Crystal  System  Method  Remark  Result
amorphous 4:1:1 indium-gallium-zinc oxide  O atom (bonded to 2 In and 2 Zn; 2.87 Å from the defect) at an O vacancy holding one H (charge -1; as H on metal; the missing O was bonded to 3 In and 1 Zn; nearest metals Ga at 1.7 Å, In at 1.7 Å, In at 2.5 Å, In at 2.9 Å and Zn at 3.2 Å)  LAK on r2SCAN geometries  such values missed their lab check; a learned potential made the glass; metals trap two of the electrons, and in HSE06 such forms are almost never as stable as charge +1  quadrupole coupling C_Q of ¹⁷O 2.26 MHz
gas-phase reaction HfBr → Hf + Br  -  a collision-limit estimate on CCSD(T)//PBE0-D3(BJ)  not checked against measurements; spin-orbit coupling is treated only roughly  log10 of an upper bound on the high-pressure rate constant in s⁻¹ (200 °C) -29.9; log10 of an upper bound on the high-pressure rate constant in s⁻¹ (300 °C) -22.1; log10 of an upper bound on the high-pressure rate constant in s⁻¹ (400 °C) -16.7
pair of neutral Al and Ba atoms in vacuum  lowest electronic state found, spin-unrestricted  scalar-relativistic Hartree-Fock  unlike r2SCAN's  net number of unpaired spins (0.45 Å apart) 3; net number of unpaired spins (0.7 Å apart) 5; net number of unpaired spins (1.3 Å apart) 3; net number of unpaired spins (2 Å apart) 3; net number of unpaired spins (2.2 Å apart) 3
bare Cu(111) slab  Mo atom (bonded to 6 F) of intact adsorbed MoF6, coverage 1.14 per nm²  RPBE ΔSCF on r2SCAN+rVV10 geometries  not checked against measurements; about the mean of a spin-split line; less sure for a transition metal in a compound  core-level Mo 3d5/2 binding-energy shift (relative to Mo bonded to 6 F in gaseous MoF6, after adding the adsorbate-free surface's work function) -8.48 eV
the gas-phase reaction MoCp(CO)2(NO) → Mo(CO)2(NO) + Cp  -  PBE0-D3(BJ)  -  shortest Mo-C distance to the leaving ligand in the reactant 2.339 Å; longest Mo-C distance to the leaving ligand in the reactant 2.385 Å; total Wiberg-Mayer bond order to the leaving ligand 1.08; Bader charge on the leaving ligand in the reactant -0.37 e; electronic dissociation energy to unrelaxed fragments 554 kJ/mol
anatase cell of 8 TiO2 units with zinc replacing 1 of the titanium atoms and 2 H in the interstices  lowest arrangement found, stress-free, space group P1, the ideal anatase cell's axes a ≤ b  DFT-PBEsol  the same calculation in r2SCAN+rVV10 missed its lab check  soft-mode frequency along a 92 cm-1; soft-mode frequency along b 99 cm-1; soft-mode frequency along c 283 cm-1; soft-mode share of the ionic permittivity along a 0.39; soft-mode share of the ionic permittivity along b 0.33; soft-mode share of the ionic permittivity along c 0.41
perovskite (CaTiO3)_8 containing 2 substitutional Hf at Ti positions  one quasi-random cell, stress-free, space group P21, pseudocubic axes a ≤ b ≤ c  r2SCAN+rVV10  not checked against measurements  lattice constant a 3.850 Å; lattice constant b 3.856 Å; lattice constant c 3.862 Å; volume per formula unit 57.33 Å³; mean bond angle at the anions that join octahedra 151.7 degrees; largest deviation of a cell angle from 90° 1.2 degrees
bare Ir(111)  surface Ir atom (bonded to H and 9 Ir; 0.1 Å above the adsorbate-free surface's top heavy atom) beside the adsorbed product of the step GeH4 → GeH3* + H*, coverage 0.98 per nm²  r2SCAN ΔSCF on r2SCAN+rVV10 geometries  its lab check passed, but had no case like this; the product may have lower forms  core-level Ir 4f7/2 binding energy (from the Fermi level, calibrated to one measured line) 60.55 eV; core-level Ir 4f7/2 binding-energy shift (relative to the substrate's own line) -0.26 eV; initial-state part of the Ir 4f7/2 shift (relative to the substrate's own line) -0.42 eV; final-state (screening) part of the Ir 4f7/2 shift (relative to the substrate's own line) 0.16 eV